Calculated properties

| compound | symmetry | case | functional | result |
|---|---|---|---|---|
| Ta3MnFe8Al4 intermetallic | Pm-3m, cubic | - | r2SCAN | D_calc 9.74 g/cm³; ΔE vs. competing phases 55 meV/atom; cohesion energy 5.13 eV per atom |
| MgGaVO5H2 | C2/m | temperature: 300 | Boltzmann equation in PET-OMat, on a structure that the potential relaxed and DFT didn't | average phonon thermal conductivity at 300 K from Boltzmann transport with an ML potential 8.21 W m-1 K-1; largest eigenvalue of the κ_l tensor at 300 K (MLIP + BTE) 14.77 W m-1 K-1; lowest principal lattice thermal conductivity (LTC) at 300 K from a phonon BTE calculation with a machine learning potential (MLP) 3.87 W m-1 K-1; κ_L anisotropy (max/min) at 300 K from the phonon BTE with an ML potential 3.82; isotropic average of κ_l at 300 K in the absence of isotopic disorder (MLFF-based Boltzmann transport calculation) 8.27 W m-1 K-1; MLIP-BTE average phonon linewidth normalized by frequency at 300 K 4.59 % |
| MgO6SrTe2 | Pnma, orthorhombic | - | r²SCAN, from the elastic constants | v_L (polycrystal) 3.50 km s⁻¹; shear-wave speed in the polycrystal 2.01 km s⁻¹; Debye temperature θ_D calculated from elastic constants 252 K |
| copper gold tantalum telluride (Cu3Au3Ta2Te8) | R3m, rhombohedral | temperature: 300 | r2SCAN | r2SCAN-BTE phonon thermal conductivity at 300 K, maximised over all directions 1.84 W m-1 K-1; lattice contribution to the thermal conductivity at 300 K (directional average, single isotope per element, r2SCAN + BTE) 1.84 W m-1 K-1; four-phonon contribution to the total scattering rate of heat-carrying phonons at 300 K (BTE, r2SCAN) 10.5 %; phonon mean free path at 50% cumulative lattice thermal conductivity at 300 K (BTE, r2SCAN) 95.4 nm; a-axis lattice thermal conductivity at 300 K (r2SCAN, phonon BTE) 1.84 W m-1 K-1; b-axis lattice thermal conductivity at 300 K from the Boltzmann transport equation with r2SCAN 1.84 W m-1 K-1 |
| magnesium gallium aluminum oxide (MgGaAlO4) | P4_122, tetragonal | temperature: 300 | r2SCAN | r2SCAN-BTE phonon thermal conductivity at 300 K, maximised over all directions 41.08 W m-1 K-1; lattice contribution to the thermal conductivity at 300 K (directional average, single isotope per element, r2SCAN + BTE) 40.76 W m-1 K-1; four-phonon contribution to the total scattering rate of heat-carrying phonons at 300 K (BTE, r2SCAN) 1.8 %; phonon mean free path at 50% cumulative lattice thermal conductivity at 300 K (BTE, r2SCAN) 167.3 nm; a-axis lattice thermal conductivity at 300 K (r2SCAN, phonon BTE) 39.32 W m-1 K-1; b-axis lattice thermal conductivity at 300 K from the Boltzmann transport equation with r2SCAN 39.32 W m-1 K-1 |
| CSe2Ta2 | P-3m1, trigonal | - | r²SCAN+D4 | modulus of rigidity 48 GPa; tensile modulus 115 GPa |
| gallium oxide (Ga2O3) | R-3, rhombohedral | wavelength: 193, thickness: 1200, diameter: 40, bias: 3, gap: HSE06, bands: semilocal | a photodiode's simulation (drift-diffusion, with HSE06's gap and AMSET on r²SCAN's bands) | QE at 193 nm 100 %; saturation photocurrent per unit area 3155.8 A/cm² |
| Mg2FeGaAl2O8 | Imm2 | - | r²SCAN+U | Debye sound velocity 5.44 km s⁻¹; maximum speed of sound in any direction 9.39 km s⁻¹; lowest elastic wave velocity along any direction 4.03 km s⁻¹; polycrystalline specific acoustic impedance ρv_L 38.3 MRayl; minimum lattice thermal conductivity at 300 K (Cahill model) 1.58 W m-1 K-1 |